Fr2AsP2 (Fmmm, orthorhombic), neutral Fr monovacancy (8-fold site), supercell of 30 atoms / PBEsol (remark: doubtful) / total spin magnetic moment of the cell 0.412 μ_B / largest atomic spin magnetic moment 0.022 μ_B
HfNi2B2 (I4/mmm, tetragonal), (100) face, 10.2 Å thick / HSEsol / N(E) within ~0.2 eV of EF 0.516 states/eV per atom
In2Al5P3Sb4 (R3m, rhombohedral) / r2SCAN / a-axis length 4.233 Å / unit-cell edge length c 72.91 Å
Ra2TeF2 (I4/mmm, tetragonal), (100) face, 8.9 Å thick / HSE06 / E_vac − E_CBM 1.63 eV
ordered Sc0.5In0.25Ga0.25N (R3m, rhombohedral), neutral Ga monovacancy, 32-atom cell, μi = μi(pure element) / PBEsol (remark: doubtful) / E_form 5.63 eV
RbTe (Pbam, orthorhombic), neutral native Rb interstitial, supercell of 32 atoms / HSE06 (remark: doubtful: the cell, or its vacuum, may be too small for this result) / computed largest energy gap near the Fermi level 0.512 eV / computed E_gap (HOMO-LUMO) 0.000 eV
Ti2Pt2Pd (P4/mbm, tetragonal) / LDA / N(E) within ~0.4 eV of EF 0.783 states/eV per atom
Ga6Te4SeS (Cm, monoclinic) / r²SCAN+D3(BJ) / a-axis length 17.23 Å / b 3.967 Å / unit-cell edge length c 10.34 Å / crystal density 5.102 g/cm^3 / average nearest-neighbor distance 2.481 Å / conventional-cell β 106.8 deg
Al3AsSb2 (Pm, monoclinic), Zn on the Al site (site 4 of 6), 1 of 12 replaced / LDA (remark: doubtful: it includes the strain energy of another functional's geometry) / substitutional energy 0.77 eV
fluorite plutonium dioxide, neutral interstitial Li, O-rich case, periodic cell with 24 atoms / PBEsol / E_form 0.04 eV
ZrAu2Ga (Fm-3m, cubic), (110) face, 11.6 Å thick / r²SCAN+rVV10+SOC / N(E) within ~0.2 eV of EF 0.503 states/eV per atom
beta-copper(I) tetrachloroaluminate, Te on the Cl site (site 1 of 4), 1 of 16 replaced / r2SCAN / a-axis length 13.20 Å / b 7.783 Å / unit-cell edge length c 6.108 Å / avg. dopant–NN distance (2 neighbors) 2.491 Å / volume change per atom 6.161 %
Na10SrSn12 (I-43m), Pb substituting for Sn, 1 in 24 / SCAN+rVV10 / computed largest energy gap near the Fermi level 0.745 eV / computed E_gap (HOMO-LUMO) 0.745 eV
wurtz-kesterite Li2CoSnS4 / N12 / largest atomic spin magnetic moment 2.189 μ_B
GdTlS2 (R-3m, rhombohedral), neutral interstitial Cu, 28-atom cell, μi = μi(pure element) / MACE-MPA-0 (machine-learned potential) / E_form 1.13 eV
TaW3MoN5 (P3m1, trigonal) / r2SCAN / a-axis length 2.878 Å / unit-cell edge length c 14.36 Å
Cu2CdGeSe2S2 (Fmm2, orthorhombic) / r2SCAN / average volume per atom 21.4 Å3/atom
Ti3MoN2 (C2/m, monoclinic), (100) face, 4.2 Å thick / PET-MAD-S 1.6 (machine-learned potential) / surface formation energy 1.73 J m-2
zinc hexafluorotitanate (ZnTiF6) (P-31c, trigonal), Hf on the Ti site, 1 of 6 replaced / GW (G0W0@HSE06) / computed largest energy gap near the Fermi level 9.306 eV / computed E_gap (HOMO-LUMO) 9.306 eV
Al7As5Sb2 (R3m, rhombohedral), neutral As monovacancy (site 3 of 5), supercell of 42 atoms / PBEsol / total spin magnetic moment of the cell 0.957 μ_B / largest atomic spin magnetic moment 0.058 μ_B
BaAu2AlSn (Cmme, orthorhombic), Ge on the Sn site, 1 of 6 replaced / BEEF-vdW / N(E) within ~0.4 eV of EF 0.486 states/eV per atom
ordered Mg0.75Zn0.25Au (P4/mmm, tetragonal) / r2SCAN / N(E) within ~0.2 eV of EF 0.243 states/eV per atom
KBa2BiO5 (Immm, orthorhombic) / HSE06 / a-axis length 4.271 Å / b 6.482 Å / unit-cell edge length c 12.14 Å / crystal density 5.956 g/cm^3 / average nearest-neighbor distance 2.329 Å / average bond length from K to its 10 closest atoms 3.214 Å
Y2LuScO6 (P-6m2, hexagonal), (11-20) face, 3.6 Å thick / HSE06 / computed band gap 4.58 eV